First-principles data

We ran PBEsol ΔSCF on r2SCAN+rVV10 geometries on a Si atom (in Cl2Si; bonded to 2 Cl, and to N and Si of the surface) of reacted SiCl2 (turned into Cl2H2NSi (with NH2 from the slab, on Si)) on β-Si3N4(0001) with 6.0 NH2 and 6.0 NH per nm² (coverage 0.67 per nm²) (remark: its lab check passed, but had no case like this; other products may be lower) and found that its Si 2p3/2 binding energy (referenced to the vacuum level of the adsorbate-free surface, calibrated to one measured line) is 105.70 eV and its EB(Si 2p3/2) − EB(substrate Si 2p3/2) is 1.15 eV.
When a surface Si atom (bonded to 4 Si and Cl; 2.9 Å below the adsorbate-free surface's top heavy atom) beside intact adsorbed imidazole on Si(100)-(2×1), with one Cl on each dimer atom (coverage 0.85 per nm²) is calculated with r2SCAN ΔSCF on r2SCAN+rVV10 geometries (remark: a bond of the surface opens), the Si 2p3/2 binding energy (referenced to the vacuum level of the adsorbate-free surface, calibrated to one measured line) is 105.23 eV, the EB(Si 2p3/2) − EB(substrate Si 2p3/2) is 0.31 eV, the Si 2p3/2 CLS in the initial-state approximation, relative to the substrate peak is 0.28 eV and the screening component of the substrate-referenced silicon 2p3/2 binding-energy shift is 0.03 eV.
We ran HSE06 ΔSCF on r2SCAN+rVV10 geometries on a Si atom (in C4H11NSi; bonded to N and 2 C, and to O of the surface) of the adsorbed product of the step O-SiMe2(NMe2)* + H → O-SiMe(NMe2)(CH2)* + H2 (earlier: SiMe2(NMe2)2 binds at O-H and loses NMe2 as HNMe2) on (101)-oriented α-cristobalite SiO2 with a single-silanol surface concentration of 4.9 × 10¹⁴ cm⁻² (surface concentration Γ = 0.61 nm⁻²) (remark: its lab check passed, but had no case like this; the product may have lower forms) and found that its Si 2p3/2 binding energy (referenced to the vacuum level of the adsorbate-free surface, calibrated to one measured line) is 107.18 eV and its EB(Si 2p3/2) − EB(substrate Si 2p3/2) is -1.51 eV.
We ran r2SCAN ΔSCF on r2SCAN+rVV10 geometries on a surface Si atom (bonded to 4 Ni and Si, and to Cl of the adsorbate; 0.1 Å above the adsorbate-free surface's top heavy atom; one of 3 alike) beside reacted MoCl5 (split into Cl4Mo (on Ni and Si) and Cl (on Si)) on bare Pnma-NiSi(010) (shortest cell edge along b) (surface concentration Γ = 0.89 nm⁻²) (remark: its lab check passed, but had no case like this; the thin slab distorts; the surface is metastable, as it has a lower form; other products may be lower) and found that its EB(Si 2p3/2) (EF = 0, calibrated to one experimental line) is 99.82 eV, its EB(Si 2p3/2) − EB(substrate Si 2p3/2) is 0.25 eV, its Si 2p3/2 CLS in the initial-state approximation, relative to the substrate peak is 0.26 eV and its screening component of the substrate-referenced silicon 2p3/2 binding-energy shift is -0.01 eV.
We ran RPBE ΔSCF on r2SCAN+rVV10 geometries on a surface Si atom (bonded to 3 Co, and to N of the adsorbate; 0.1 Å above the adsorbate-free surface's top heavy atom) beside reacted SiH2(NEt2)2 (split into C8H21N2Si (on Co and Si) and H (on Co)) on clean Si-Co-Si trilayer-terminated CoSi2(111) (surface concentration Γ = 0.91 nm⁻²) (remark: its lab check passed, but had no case like this; other products may be lower) and found that its EB(Si 2p3/2) (EF = 0, calibrated to one experimental line) is 99.60 eV and its EB(Si 2p3/2) − EB(substrate Si 2p3/2) is 0.10 eV.
We ran PBEsol ΔSCF on r2SCAN+rVV10 geometries on a Si atom (bonded to 3 H and N; one of 2 alike) of intact adsorbed trisilylamine on pristine C54 TiSi2(001) (surface concentration Γ = 0.64 nm⁻²) (remark: its lab check passed, but had no case like this; the thin slab distorts; the surface is metastable, as it has a lower form; at best metastable, as a reacted form is lower; a bond of the surface opens) and found that its EB(Si 2p3/2) (EF = 0, calibrated to one experimental line) is 101.33 eV and its EB(Si 2p3/2) − EB(substrate Si 2p3/2) is 2.17 eV.
We ran RPBE ΔSCF on r2SCAN+rVV10 geometries on a Si atom (bonded to 4 Cl) of intact adsorbed SiCl4 on pristine Ru(0001) (surface concentration Γ = 0.99 nm⁻²) (remark: its lab check passed, but had no case like this; at best metastable, as a reacted form is lower) and found that its EB(Si 2p3/2) (EF = 0, calibrated to one experimental line) is 103.02 eV.
When a Si atom (bonded to 3 H and N) of gaseous (dimethylamino)silane (SiH3(NMe2)) (isolated, in vacuum) is calculated with RPBE ΔSCF on r2SCAN+rVV10 geometries, the Si 2p3/2 XPS binding energy on the vacuum scale with single-line experimental calibration is 106.66 eV and the EB(Si 2p3/2) − EB(Si 2p3/2 of Si bonded to 4 H in gas-phase SiH4) is -0.44 eV.